{"compound": "monoclinic CuAgGe4P6", "space_group": "Cm", "method": "MACE-MPA-0 (machine-learned potential)", "shear modulus (VRH average) [GPa]": 22.53, "VRH Young's modulus [GPa]": 61.06, "ω_max(Γ) of the simulation cell [1/cm]": 327.7, "enthalpy of mixing ΔH_mix from the Imm2 end members CuGe2P3 and AgGe2P3 [meV/atom]": 4.825, "ν (Hill average)": 0.355, "longitudinal sound speed in the polycrystalline material [km s⁻¹]": 4.736}
{"compound": "orthorhombic In6P5N", "space_group": "C222", "method": "r2SCAN", "directionally averaged hole effective mass (harmonic mean) [m₀]": 0.120}